First-principles data

## CH3 adsorbed on Mo(321) precovered with 10.8 F per nm², 1.11 nm² cell
rev-vdW-DF2 results
shortest bond from adsorbate C to surface Mo: 2.32 Å
longest C-H bond length within the adsorbate: 1.11 Å